Calculated properties

| crystal | case | theory | remark | O 1s BE (vs. E$_{vac}$ of the adsorbate-free surface, one-point calibration to experiment) [eV] | XPS chemical shift of O 1s from the substrate component [eV] |
|---|---|---|---|---|---|
| α-cristobalite SiO2(101) with 4.9 single silanols per nm² | O atom (in C2HO3Ru; bonded to H and Ru; accepting an H bond from O) of the adsorbed product of the step O-Ru(C5H5)(CO)2* + H2O → O-Ru(OH)(CO)2* + CpH (earlier: RuCpEt(CO)2 binds at O-H and loses Et as C2H6), coverage 0.61 per nm² | HSE06 ΔSCF on r2SCAN+rVV10 geometries | its lab check passed, but had no case like this; the product may have lower forms | 537.68 | -0.27 |